With LAK on r2SCAN geometries, we obtain for a Zn atom (bonded to 4 O; 3.36 Å from the defect) at an O vacancy holding two H (charge +2; as one H on metal and a hydroxyl; the missing O was bonded to 3 In; nearest metals In at 1.9 Å, In at 2.3 Å, In at 2.7 Å, Zn at 3.3 Å and Zn at 3.4 Å) in amorphous In-Zn oxide (In:Zn = 1:1) (remark: such values missed their lab check; a learned potential made the glass; includes a lasting rearrangement of the glass) a zinc-67 quadrupolar coupling C_Q of 22.9 MHz.
With HSE06 on r2SCAN geometries, we obtain for a Zn atom (bonded to 4 O; 3.69 Å from the defect) at an O vacancy (charge +2; the missing O was bonded to 4 In; nearest metals In at 2.4 Å, In at 2.4 Å, In at 2.5 Å, In at 2.6 Å and Zn at 3.7 Å) in a-InZnO (In:Zn = 5:1) (remark: such values missed their lab check; a learned potential made the glass; the sign means little, as η is near 1) a zinc-67 quadrupolar coupling C_Q of 15.8 MHz.
With HSE06 on r2SCAN geometries, we obtain for a Zn atom (bonded to 4 O; 3.19 Å from the defect) at interstitial H (charge -1; as H on metal; nearest metals Ga at 1.7 Å, In at 1.9 Å, Zn at 2.8 Å, Zn at 2.9 Å and Zn at 3.2 Å) in amorphous indium gallium zinc oxide with an atomic ratio of In:Ga:Zn = 1:1:2 (remark: such values missed their lab check; a learned potential made the glass; usually not the lowest form at this charge) a zinc-67 quadrupolar coupling C_Q of -31.2 MHz.
With HSE06 on r2SCAN geometries, we obtain for a Zn atom (bonded to 5 O at 2.00 to 2.17 Å) in amorphous indium gallium zinc oxide with an atomic ratio of In:Ga:Zn = 2:1:3 (defect-free, quenched sample 5) (remark: such values missed their lab check; a learned potential made the glass) a zinc-67 quadrupolar coupling C_Q of 17.7 MHz.
Calculations on a Zn atom (bonded to 4 O; 3.90 Å from the defect) at interstitial H (charge +1; as a hydroxyl; nearest metals Ga at 2.4 Å, Zn at 2.6 Å, Zn at 2.6 Å, Ga at 2.8 Å and Zn at 3.1 Å) in amorphous In-Ga-Zn oxide (In:Ga:Zn = 1:3:6) with HSE06 on r2SCAN geometries (remark: such values missed their lab check; a learned potential made the glass) yield a zinc-67 quadrupolar coupling C_Q of 24.5 MHz.
Calculations on a Zn atom (bonded to 4 O; 3.58 Å from the defect) at an O vacancy with one H 2.7 Å away (charge -1; as H on metal; the missing O was bonded to 1 In, 1 Ga and 1 Zn; the metals nearest to the vacant site are In at 1.3 Å, Ga at 1.6 Å, Zn at 2.7 Å, In at 3.1 Å and Ga at 3.4 Å) in a-InGaZnO4 obtained at a quenching rate of 270 K ps⁻¹ with DFT-r2SCAN (remark: such values missed their lab check; a learned potential made the glass; metals trap two of the electrons, and in HSE06 such forms are almost never as stable as charge +1) yield a zinc-67 quadrupolar coupling C_Q of 25.9 MHz and an asymmetry parameter of the nuclear quadrupole interaction of 0.43.
Calculations on a Zn atom (bonded to 4 O; 3.38 Å from the defect) at an O vacancy with one H 2.6 Å away (charge +1; as H on metal; the missing O was bonded to 1 In and 3 Zn; the metals nearest to the vacant site are Zn at 2.4 Å, Zn at 2.6 Å, Zn at 2.7 Å, In at 2.9 Å and Zn at 3.1 Å) in a-InZnO (In:Zn = 1:5) with LAK on r2SCAN geometries (remark: such values missed their lab check; a learned potential made the glass; includes a lasting rearrangement of the glass) yield a zinc-67 quadrupolar coupling C_Q of -21.5 MHz.
Calculations on a Zn atom (neighbours O at 1.94, 2.02 and 2.06 Å; H at 1.74 Å; nearest metal Zn at 2.75 Å; 1.74 Å from the defect) at an O vacancy holding one H (charge -1; as H on metal; the missing O was bonded to 1 In and 3 Zn; nearest metals Zn at 1.9 Å, Zn at 2.1 Å, Zn at 2.1 Å, In at 2.2 Å and Zn at 3.1 Å) in a-InZnO (In:Zn = 1:3) with LAK on r2SCAN geometries (remark: such values missed their lab check; a learned potential made the glass; it may ionize in a larger cell; metals trap two of the electrons, and in HSE06 such forms are almost never as stable as charge +1) yield a zinc-67 quadrupolar coupling C_Q of -18.4 MHz and an asymmetry parameter of the nuclear quadrupole interaction of 0.25.
Calculations on a Zn atom (bonded to 4 O at 2.01 to 2.08 Å) in a-InZnO (In:Zn = 2:1) (defect-free, quenched sample 5) with HSE06 on r2SCAN geometries (remark: such values missed their lab check; a learned potential made the glass) yield a zinc-67 quadrupolar coupling C_Q of 19.6 MHz.
With HSE06 on r2SCAN geometries, we obtain for a Zn atom (bonded to 5 O; 3.23 Å from the defect) at interstitial H (charge -1; as a hydroxyl; nearest metals Ga at 2.5 Å, Ga at 2.5 Å, Ga at 2.5 Å, Zn at 2.6 Å and Ga at 3.2 Å) in a-GaZnO (Ga:Zn = 5:1) (remark: such values missed their lab check; a learned potential made the glass; metals trap two of the electrons) a zinc-67 quadrupolar coupling C_Q of 21.9 MHz.
With HSE06 on r2SCAN geometries, we obtain for a Zn atom (neighbours O at 2.01, 2.03, 2.05, 2.08, 2.39 and 2.40 Å; nearest metal In at 3.11 Å; 3.78 Å from the defect) at an O vacancy (charge +2; the missing O was bonded to 2 In and 2 Zn; nearest metals Zn at 1.8 Å, Zn at 2.0 Å, In at 2.4 Å, In at 2.4 Å and Ga at 3.1 Å) in amorphous indium gallium zinc oxide with an atomic ratio of In:Ga:Zn = 5:1:3 (remark: such values missed their lab check; a learned potential made the glass; includes a lasting rearrangement of the glass) a zinc-67 quadrupolar coupling C_Q of 22.4 MHz and an asymmetry parameter of the nuclear quadrupole interaction of 0.73.
With DFT-r2SCAN, we obtain for a Zn atom (bonded to 5 O at 1.95 to 2.22 Å) in amorphous indium gallium zinc oxide with an atomic ratio of In:Ga:Zn = 1:4:1 (defect-free, quenched sample 4) (remark: such values missed their lab check; a learned potential made the glass) a zinc-67 quadrupolar coupling C_Q of 20.8 MHz and an asymmetry parameter of the nuclear quadrupole interaction of 0.45.
Calculations on a Zn atom (bonded to 4 O; 3.92 Å from the defect) at interstitial H (charge +1; as a hydroxyl; nearest metals Zn at 2.3 Å, Zn at 2.3 Å, Zn at 2.5 Å, Zn at 2.6 Å and Zn at 2.6 Å) in a-GaZnO (Ga:Zn = 1:5) with DFT-r2SCAN (remark: such values missed their lab check; a learned potential made the glass) yield a zinc-67 quadrupolar coupling C_Q of 26.3 MHz and an asymmetry parameter of the nuclear quadrupole interaction of 0.76.
Calculations on a Zn atom (bonded to 5 O; to 4 O without the defect; 3.97 Å from the defect) at an O vacancy with one H 2.4 Å away (charge -1; as H on metal; the missing O was bonded to 3 Ga; the metals nearest to the vacant site are Ga at 1.4 Å, Zn at 2.0 Å, Ga at 2.3 Å, Zn at 3.0 Å and Ga at 3.2 Å) in amorphous indium gallium zinc oxide with an atomic ratio of In:Ga:Zn = 1:2:1 with HSE06 on r2SCAN geometries (remark: such values missed their lab check; a learned potential made the glass; metals trap two of the electrons, and in HSE06 such forms are almost never as stable as charge +1; the sign means little, as η is near 1) yield a zinc-67 quadrupolar coupling C_Q of -33.1 MHz.
Calculations on a Zn atom (bonded to 5 O; 2.01 Å from the defect) at an O vacancy (charge +2; the missing O was bonded to 2 In, 1 Ga and 1 Zn; nearest metals In at 2.0 Å, Zn at 2.0 Å, In at 2.4 Å, Ga at 2.6 Å and Ga at 3.6 Å) in amorphous In-Ga-Zn oxide (In:Ga:Zn = 2:3:1) with HSE06 on r2SCAN geometries (remark: such values missed their lab check; a learned potential made the glass) yield a zinc-67 quadrupolar coupling C_Q of -17.1 MHz.
Calculations on a Zn atom (bonded to 4 O; 3.81 Å from the defect) at interstitial H (charge -1; as a hydroxyl; nearest metals In at 2.5 Å, In at 2.6 Å, In at 2.8 Å, In at 2.9 Å and In at 3.3 Å) in a-InZnO (In:Zn = 1:2) with HSE06 on r2SCAN geometries (remark: such values missed their lab check; a learned potential made the glass; metals trap two of the electrons, and in HSE06 such forms are almost never as stable as charge +1; includes a lasting rearrangement of the glass) yield a zinc-67 quadrupolar coupling C_Q of -23.3 MHz.